Q: What does MN15-L give for In₂Mg₂Ba (space group I4/mmm, #139) (on the lattice of BaMg2Au2)?
A: The DOS near EF (about ±0.2 eV) is 0.630 states/eV per atom.